According to PBE0-D3(BJ), the gas-phase reaction Ti(MeCp)(OiPr)3 → Ti(MeCp)(OiPr)2 + OiPr has a reactant Ti-O distance to the leaving group of 1.832 Å, a total WMBO to the leaving ligand of 0.90, a relaxed bond force constant k_relaxed for the bond that dissociates of 302 N/m, a sum of Bader atomic charges over the leaving ligand in the reactant of -0.60 e and a non-ZPE-corrected dissociation energy to fragments in their unrelaxed geometries of 414 kJ/mol.
At the PBE0-D3(BJ) level, the gas-phase reaction TiCp(OMe)3 → TiCp(OMe)2 + OMe shows a reactant Ti-O distance to the leaving group of 1.812 Å, a total WMBO to the leaving ligand of 0.95, a relaxed bond force constant k_relaxed for the bond that dissociates of 296 N/m, a sum of Bader atomic charges over the leaving ligand in the reactant of -0.58 e and a non-ZPE-corrected dissociation energy to fragments in their unrelaxed geometries of 393 kJ/mol.
According to PBE0-D3(BJ), the gas-phase reaction Ti(OiPr)4 → Ti(OiPr)3 + OiPr has a reactant Ti-O distance to the leaving group of 1.800 Å, a total WMBO to the leaving ligand of 0.95, a relaxed bond force constant k_relaxed for the bond that dissociates of 338 N/m, a sum of Bader atomic charges over the leaving ligand in the reactant of -0.58 e and a non-ZPE-corrected dissociation energy to fragments in their unrelaxed geometries of 438 kJ/mol.
According to PBE0-D3(BJ), the gas-phase reaction Ti(OH)(OMe)3 → Ti(OH)(OMe)2 + OMe has a reactant Ti-O distance to the leaving group of 1.785 Å, a total WMBO to the leaving ligand of 0.98, a relaxed bond force constant k_relaxed for the bond that dissociates of 359 N/m, a sum of Bader atomic charges over the leaving ligand in the reactant of -0.57 e and a non-ZPE-corrected dissociation energy to fragments in their unrelaxed geometries of 449 kJ/mol.
At the PBE0-D3(BJ) level, the gas-phase reaction Ti(NMe2)(OiPr)3 → Ti(NMe2)(OiPr)2 + OiPr shows a reactant Ti-O distance to the leaving group of 1.801 Å, a total WMBO to the leaving ligand of 0.95, a relaxed bond force constant k_relaxed for the bond that dissociates of 342 N/m, a sum of Bader atomic charges over the leaving ligand in the reactant of -0.59 e and a non-ZPE-corrected dissociation energy to fragments in their unrelaxed geometries of 468 kJ/mol.
At the PBE0-D3(BJ) level, the gas-phase reaction TiEt(OMe)3 → TiEt(OMe)2 + OMe shows a reactant Ti-O distance to the leaving group of 1.782 Å, a total WMBO to the leaving ligand of 0.99, a relaxed bond force constant k_relaxed for the bond that dissociates of 364 N/m, a sum of Bader atomic charges over the leaving ligand in the reactant of -0.58 e and a non-ZPE-corrected dissociation energy to fragments in their unrelaxed geometries of 468 kJ/mol.
According to PBE0-D3(BJ), the gas-phase reaction TiCp(OiPr)3 → TiCp(OiPr)2 + OiPr has a reactant Ti-O distance to the leaving group of 1.829 Å, a total WMBO to the leaving ligand of 0.91, a relaxed bond force constant k_relaxed for the bond that dissociates of 299 N/m, a sum of Bader atomic charges over the leaving ligand in the reactant of -0.59 e and a non-ZPE-corrected dissociation energy to fragments in their unrelaxed geometries of 406 kJ/mol.
At the PBE0-D3(BJ) level, the gas-phase reaction Ti(NEt2)(OMe)3 → Ti(NEt2)(OMe)2 + OMe shows a reactant Ti-O distance to the leaving group of 1.802 Å, a total WMBO to the leaving ligand of 0.94, a relaxed bond force constant k_relaxed for the bond that dissociates of 344 N/m, a sum of Bader atomic charges over the leaving ligand in the reactant of -0.60 e and a non-ZPE-corrected dissociation energy to fragments in their unrelaxed geometries of 453 kJ/mol.
According to PBE0-D3(BJ), the gas-phase reaction TiCl2(OH)2 → TiCl2(OH) + OH has a reactant Ti-O distance to the leaving group of 1.769 Å, a total WMBO to the leaving ligand of 1.10, a relaxed bond force constant k_relaxed for the bond that dissociates of 395 N/m, a sum of Bader atomic charges over the leaving ligand in the reactant of -0.53 e and a non-ZPE-corrected dissociation energy to fragments in their unrelaxed geometries of 455 kJ/mol.
At the PBE0-D3(BJ) level, the gas-phase reaction Ti(OH) → Ti + OH (remark: a ground state's spin is unsure) shows a reactant Ti-O distance to the leaving group of 1.833 Å, a total WMBO to the leaving ligand of 0.96, a relaxed bond force constant k_relaxed for the bond that dissociates of 319 N/m, a sum of Bader atomic charges over the leaving ligand in the reactant of -0.70 e and a non-ZPE-corrected dissociation energy to fragments in their unrelaxed geometries of 464 kJ/mol.
At the PBE0-D3(BJ) level, the gas-phase reaction TiCl2(OiPr)2 → TiCl2(OiPr) + OiPr shows a reactant Ti-O distance to the leaving group of 1.748 Å, a total WMBO to the leaving ligand of 1.13, a relaxed bond force constant k_relaxed for the bond that dissociates of 401 N/m, a sum of Bader atomic charges over the leaving ligand in the reactant of -0.48 e and a non-ZPE-corrected dissociation energy to fragments in their unrelaxed geometries of 434 kJ/mol.
According to PBE0-D3(BJ), the gas-phase reaction Ti(C5Me5)(OEt)3 → Ti(C5Me5)(OEt)2 + OEt has a reactant Ti-O distance to the leaving group of 1.843 Å, a total WMBO to the leaving ligand of 0.87, a relaxed bond force constant k_relaxed for the bond that dissociates of 294 N/m, a sum of Bader atomic charges over the leaving ligand in the reactant of -0.60 e and a non-ZPE-corrected dissociation energy to fragments in their unrelaxed geometries of 420 kJ/mol.
According to PBE0-D3(BJ), the gas-phase reaction TiCl3(OSiMe3) → TiCl3 + OSiMe3 has a reactant Ti-O distance to the leaving group of 1.724 Å, a total WMBO to the leaving ligand of 1.22, a relaxed bond force constant k_relaxed for the bond that dissociates of 488 N/m, a sum of Bader atomic charges over the leaving ligand in the reactant of -0.44 e and a non-ZPE-corrected dissociation energy to fragments in their unrelaxed geometries of 491 kJ/mol.
At the PBE0-D3(BJ) level, the gas-phase reaction TiCp2(OEt)2 → TiCp2(OEt) + OEt shows a reactant Ti-O distance to the leaving group of 1.860 Å, a total WMBO to the leaving ligand of 0.88, a relaxed bond force constant k_relaxed for the bond that dissociates of 241 N/m, a sum of Bader atomic charges over the leaving ligand in the reactant of -0.60 e and a non-ZPE-corrected dissociation energy to fragments in their unrelaxed geometries of 351 kJ/mol.
According to PBE0-D3(BJ), the gas-phase reaction TiCl(OH)3 → TiCl(OH)2 + OH has a reactant Ti-O distance to the leaving group of 1.782 Å, a total WMBO to the leaving ligand of 1.05, a relaxed bond force constant k_relaxed for the bond that dissociates of 380 N/m, a sum of Bader atomic charges over the leaving ligand in the reactant of -0.56 e and a non-ZPE-corrected dissociation energy to fragments in their unrelaxed geometries of 477 kJ/mol.